Computed values

orthorhombic Na2YbMoO4(PO4) (space group Ibca); HSE06; calculated band gap Eg 5.0 eV
orthorhombic LaY2In (space group Imm2); r2SCAN; small-sphere absorption in water over the 400–700 nm range 18 μm²/μm³; small-sphere absorption in water over the 700–1350 nm range 6.0 μm²/μm³
FeIn3Ti2O10 (space group P21); r2SCAN+U; CBM effective mass 0.41 m_0
monoclinic AgCuZnF6 (space group C2/c); r2SCAN+U; fluorine 2p occupation number per atom 5.7; VBM-referenced center of mass of the occupied F 2p partial DOS -3.27 eV
monoclinic Sr4Rh2Ag (space group Cm); r2SCAN; Bader volume averaged over Sr sites 25.3 Å³; Bader volume averaged over Rh sites 39.7 Å³; Bader volume averaged over Ag sites 42.5 Å³
orthorhombic BaAg2SiTe4 (space group I222); HSE06; calculated direct band gap 0.18 eV; bandgap calculated with spin–orbit coupling (SOC) 0.27 eV; calculated direct band gap with SOC 0.27 eV
hexagonal RhSb (space group P63/mmc); r2SCAN; bandgap calculated with spin–orbit coupling (SOC) 0.00 eV
tetragonal Nb2Ir2GaBi (space group I-42d), 193Ir Mössbauer effect; r2SCAN; Ir Mössbauer isomer shift with respect to iridium metal 1.23 mm/s
monoclinic TlHgBr3 (space group P21/m); r2SCAN+rVV10; hole density-of-states effective mass 1.6 m_0; Nv at 300 K 5.3e+19 per cm³; valence-band separation Ev1 − Ev2 0.00 eV
Ru2HfSb (space group P4/mmm); r2SCAN; average Bader charge of Ru -0.87 e; average Bader charge of Hf 1.67 e; average Bader charge of Sb 0.06 e
monoclinic MnSc2Se4 (space group C2/m); r2SCAN; Bader volume averaged over Mn sites 12.5 Å³; Bader volume averaged over Sc sites 10.7 Å³; Bader volume averaged over Se sites 31.9 Å³
orthorhombic Fe3RhPd2 (space group Cmmm); r2SCAN; small-sphere absorption in water over the 400–700 nm range 12 μm²/μm³; small-sphere absorption in water over the 700–1350 nm range 5.3 μm²/μm³